Formula, Symmetry, System, Theory, Result
Mn2Ga2Se5, -, "2D form, two layers, turned 180°, Se over a deeper Se", BEEF-vdW, net magnetic moment μ 1.08 μB per atom
Mn2SSe2, -, "2D form, two layers, parallel, Se over S", HSE06 hybrid DFT, work function 5.86 eV
K6OS2, #164, -, r2SCAN meta-GGA, average electron effective mass 0.38 m₀
ReWTe4, P-3m1, 2 + 2 superlattice, rev-vdW-DF2, mean atomic volume 25.6 Å³/atom
PdTeSe, P3m1, 1 + 1 superlattice, r²SCAN+D3(BJ)+SOC, "near-Fermi-level density of states (DOS, window half-width ≈ 0.4 eV) 0.423 states/eV per atom"
Fe2KSe2, #139, -, DFT (PBEsol), ΔEf -0.49 eV atom⁻¹
NaPoS2, I41/amd, -, PET-MAD-S 1.6 (machine-learned potential), incompressibility 49 GPa
CdHgSe2, P-4m2, 1 + 1 superlattice, r2SCAN meta-GGA, mean atomic volume 29.3 Å³/atom